Simulation summary

Formula	System	Method	Remark	Core-level F 1s binding energy (from the vacuum level of the adsorbate-free surface, calibrated to one measured line) [eV]
α-cristobalite SiO2(101) with 2.4 OSiMe3 and 2.4 OH per nm²	F atom (bonded to Si of the surface) of reacted XeF2 (split into Xe (with no bond to the surface), F (on Si) and CH3F (with CH3 from the slab, with no bond to the surface)), coverage 0.61 per nm²	PBEsol ΔSCF on r²SCAN+rVV10 geometries	its lab check passed, but had no case like this; one of several forms of this termination; other products may be lower	691.16
bare α-Al2O3(0001)	F atom (bonded to Al of the surface; F-surface Al 1.66 Å) of reacted MoF6 (split into F4Mo (on Al and O) and 2 × F (on Al)), coverage 0.73 per nm²	PBEsol ΔSCF on r²SCAN+rVV10 geometries	its lab check passed, but had no case like this; other products may be lower	688.94
monoclinic HfO2(-111) hydroxylated to 2.3 bridged and 2.3 terminal OH groups/nm²	F atom (bonded to W; F-W 1.84 Å; one of 2 alike) of intact adsorbed WF6, surface coverage 0.76 nm⁻²	PBEsol ΔSCF on r²SCAN+rVV10 geometries	its lab check passed, but had no case like this	690.32
OH/H-terminated Si(100)-(2×1) (one of each per dimer, all OH on the same side of the dimer row)	F atom (in C4F5; bonded to C; F-C 1.36 Å) of reacted hexafluorobutadiene (split into C4F5 (on Si) and F (on Si)), surface coverage 0.85 nm⁻²	HSE06 ΔSCF on r²SCAN+rVV10 geometries	its lab check passed, but had no case like this; other products may be lower	691.77